DFT results

r²SCAN+rVV10 predicts that AgCuZnGeTe₄ (space group I-4) has a formation energy of -0.20 eV/atom. r²SCAN+rVV10 gives K2ZnCr4O14·2H2O (space group P-1) a shear modulus of 11 GPa and a Young's modulus of 31 GPa. an optimally tuned hybrid (PBE-based, with a spin-orbit correction) predicts that LaAgZnAs₂ (space group P3m1) has a calculated excess of the least direct gap over the band gap, by the optimally tuned hybrid of 0.00 eV. r²SCAN+D4 gives C₂H₆Se₂ (space group Fdd2) a calculated band gap of 2.35 eV. r2SCAN gives Ti4WBi2 (space group I4/mcm) (remark: metallic, and in good metals electrons carry most of the heat) a Debye mean of the sound speeds of 2.53 km/s, a highest sound speed in any direction of 4.14 km/s, a lowest sound speed in any direction of 2.07 km/s, an acoustic impedance of a polycrystal of 35.3 MRayl and a least lattice thermal conductivity at 300 K by Cahill's model of 0.59 W/(m K). r2SCAN gives calcium diazenide (space group I4/mmm) a density of 2.93 g/cm³, an energy above competing phases of -72 meV/atom, a cohesive energy of 4.53 eV/atom and a states at Fermi level of 0.08 per eV per atom. r2SCAN gives a (121)-oriented MgScCrS₄ surface (space group Imma) (remark: may be polar) a surface energy of 0.80 J/m2. r2SCAN gives BaPtSi₃ (space group I4mm) a formation energy of -0.64 eV/atom.